First-principles data

Compound & Space group & Case & Functional & Result & observed \\
\hline
KMnBiCl6 & P312 & - & PBEsol+DMFT & largest lasting magnetic moment of any d shell in the paramagnetic regime 4.858 μ_B; instantaneous d-shell moment (maximum over sites) 4.872 μ_B & - \\
FePd6Sb & P4/mmm & - & PET-OMat-S (machine-learned potential) & volume per atom 15.7 A^3/atom & - \\
triclinic NbMoCo & P1, no. 1 & - & GGA-PBEsol & N(E) within ~0.4 eV of EF 1.066 states/eV per atom; E − E(I4mm ordering) 61.51 meV atom⁻¹ & - \\
monoclinic BaLaBS₄ & C2/m, no. 12 & - & PET-MAD-S 1.6+D3(BJ) (machine-learned potential) & lowest optical phonon frequency at Γ (imaginary shown as negative) 65.32 1/cm & - \\
NiAgCuAl5 & P3m1 & - & MACE-MPA-0 (machine-learned potential) & elastic tensor component C11 142.7 GPa; elastic tensor component C12 93.87 GPa; elastic tensor component C13 56.98 GPa; elastic tensor component C33 124.3 GPa; elastic tensor component C44 20.77 GPa & - \\
trigonal Cd₂ZnSb₂ & P3m1, no. 156 & - & HSE & volume per atom 26.0 A^3/atom & - \\
hexagonal zirconium monogermanide (ZrGe) & P6₃/mmc, no. 194 & - & GGA-PBEsol & formation energy from the elements -0.61 eV/atom & - \\
Sr2PtAl & R3m & -1.2% biaxial strain in the (0001) plane & mBEEF & N(E) within ~0.2 eV of EF 0.766 states/eV per atom; average Fermi velocity 4.321 10⁵ m/s; E(ε) − E(0) 2.674 meV atom⁻¹; avg. in-plane stress (+ = tension) -0.973 GPa & - \\
cubic Cr₃Ir & Pm3̄m, no. 221 & - & r²SCAN & Hill-averaged Poisson ratio 0.334; speed of sound (longitudinal, polycrystalline) 6.190 km/s; polycrystalline shear wave velocity 3.091 km/s; Debye temperature (elastic) 448.3 K & Cr3Ir (A15, Pm-3n): Debye temperature = 449 K \\
CaNiO2 & P4/mmm & - & DFT-LDA & total magnetic moment per atom 0.13 Bohr magnetons per atom & - \\
27R-carborundum & R3m, no. 160 & - & GGA-PBEsol & hole effective mass (harmonic mean over directions) 0.622 mₑ & SiC (alpha, wurtzite, P63mc): hole mass = 1 m_e (300 K) \\
cubic V₆CrGe & Pm3̄, no. 200 & uniaxial strain ε = -2.4% along [001] & r²SCAN & N(E) within ~0.2 eV of EF 0.795 states/eV per atom; E(ε) − E(0) 6.922 meV atom⁻¹; σ (uniaxial, tension positive) -6.853 GPa & - \\